DFT results

Within r2SCAN, monoclinic YScMnNiIr (Cm) is found to have a maximum local magnetic moment of 3.77 μB, a saturation magnetisation μ_0M_s of 0.00 T, a magnitude of the spin polarization at the Fermi level of 0.00 % and an energy change from FM to the most stable non-FM ordering of -54 meV per magnetic atom.
monoclinic FeGeF7 (P21/c) was studied in r²SCAN+U+rVV10, where its maximum local magnetic moment equals 4.07 μB, its saturation magnetisation μ_0M_s equals 0.00 T and its energy change from FM to the most stable non-FM ordering equals -91 meV per magnetic atom.